Computed values

compound	symmetry	case	theory	remark	result
trigonal CsHgSbCl6	No. 149	-	r²SCAN+rVV10	-	electric field gradient (EFG) Vzz at mercury nuclei 0.161 ×10²¹ V/m²; η of the EFG at Hg 0.00
Ag2Al2Se3S	C2	-	DFT-r2SCAN	-	single-axis rms displacement u_rms (Ag, 298 K) 0.177 angstrom; single-axis rms displacement u_rms (Al, 298 K) 0.107 angstrom; single-axis rms displacement u_rms (Se, 298 K) 0.118 angstrom; single-axis rms displacement u_rms (S, 298 K) 0.116 angstrom
tetragonal CeCo4B4	No. 137	-	r²SCAN+SOC	-	magnetic anisotropy constant K -0.11 MJ/m³; E_MAE -0.015 meV per magnetic atom
Fe2RhPd2Pt	Pmc21	-	DFT-r2SCAN	-	electric field gradient (EFG) Vzz at platinum nuclei -3.05 ×10²¹ V/m²; η of the EFG at Pt 0.69
Y3Rh9Sn3Si2	P-62m	-	HSE06+SOC	-	intrinsic thermopower at 300 K with a scattering rate proportional to the density of states 0 μV K⁻¹; intrinsic thermopower at 600 K with a scattering rate proportional to the density of states 1 μV K⁻¹; intrinsic thermopower at 900 K with a scattering rate proportional to the density of states 2 μV K⁻¹
Ti2Fe2Ni2GaAl	P-4m2	-	r²SCAN+SOC	-	magnetic anisotropy constant K -0.22 MJ/m³; E_MAE -0.069 meV per magnetic atom
β-Na2S2	P63/mmc	electrons	HSE06+SOC	-	S at carrier concentration 1e+21 cm⁻³ and T = 300 K -22 μV K⁻¹
monoclinic Na2Sb4O7	No. 15	vanadium substituting for antimony, site 8f at 0.21 0.43 0.28, in the growth that favours it most	r²SCAN with HSE06 band edges	-	formation energy with the Fermi level at midgap 1.62 eV
tetragonal Mn2FeN2	No. 139	-	DFT-r2SCAN	-	ΔE_hull 6 meV per atom; DOS at the Fermi level 0.21 per eV per atom; band value of the electronic specific heat coefficient 2.50 mJ/(mol K²)
SrVSi2O6	C2/c	-	r²SCAN+SOC	-	m_orb(V) for M ∥ [−0.31 0 1] -0.026 μ_B; m_orb(V) for M ∥ [0.73 0 1] -0.025 μ_B
Pd2PtCu3	Cmmm	-	DFT-r2SCAN	-	electric field gradient (EFG) Vzz at platinum nuclei 0.75 ×10²¹ V/m²; η of the EFG at Pt 0.80
tetragonal NbRhAuZn	No. 99	-	DFT-r2SCAN	-	electric field gradient (EFG) Vzz at gold nuclei -9.26 ×10²¹ V/m²; η of the EFG at Au 0.00; magnitude of the Au quadrupole coupling constant 122 MHz; max. NQR freq. (Au) 61.2 MHz
tetragonal LaScMnGe2	No. 119	-	r²SCAN+SOC	-	Mn orbital moment for magnetization along the c axis 0.009 μ_B; orbital moment of Mn for a-axis magnetisation 0.010 μ_B
YSc3O6	Ia-3	interstitial Sc	r²SCAN with HSE06 band edges	further charges may be stable	charge-state transition level (2+/+) referenced to the VBM 4.33 eV; charge-state transition level (2+/+) under the CBM 1.08 eV
orthorhombic Na2Ga2GeS6	No. 43	conduction-band electrons	r²SCAN+SOC	-	S at carrier concentration 1e+21 cm⁻³ and T = 300 K -45 μV K⁻¹
AgV3O8	C2/m	-	r²SCAN shifted to the HSE06 gap	-	refractive index at a wavelength of 589 nm 2.26
ZnPtF6	R-3	Co on Zn's site, in the growth that favours it most	r²SCAN with HSE06 band edges	further charges may be stable	formation energy with the Fermi level at midgap 0.00 eV
tetragonal Cr2Pd9Pt	No. 123	-	r²SCAN+SOC	-	Cr orbital moment for magnetization along the c axis 0.002 μ_B; orbital moment of Cr for a-axis magnetisation 0.009 μ_B
orthorhombic Sr3SnAs4	No. 62	hydrogen interstitial (H_i)	DFT-HSE06	-	charge-state transition level (+/-) referenced to the VBM 0.52 eV; charge-state transition level (+/-) under the CBM 0.62 eV
C18H12Br2MnN6	P-1	-	r²SCAN+SOC	-	m_orb(Mn) for M ∥ [−0.87 1 0.37] 0.013 μ_B; m_orb(Mn) for M ∥ [1 0.70 0.35] 0.007 μ_B
orthorhombic Cs8Au2S3	No. 65	Au-197 Moessbauer spectrometry	r²SCAN+rVV10	-	Mössbauer quadrupole splitting of gold -0.31 mm/s; electric field gradient (EFG) Vzz at gold nuclei -2.89 ×10²¹ V/m²; η of the EFG at Au 0.25
monoclinic Na6Ge2S7	No. 15	p-type carriers	HSE06+SOC	The holes are so heavy that they may hop rather than move in bands, which the calculation assumes	highest power factor normalised by the relaxation time at 300 K 8.5 ×10¹⁰ W/(m K² s)
tetragonal SrMnAgP	No. 129	-	r²SCAN+SOC	-	magnetic anisotropy constant K 0.15 MJ/m³; E_MAE 0.082 meV per magnetic atom
tetragonal Ti2CuAu	No. 123	-	DFT-r2SCAN	-	Néel temperature 164 K; mean-field ordering temperature 326 K; Curie-Weiss temperature θCW 289 K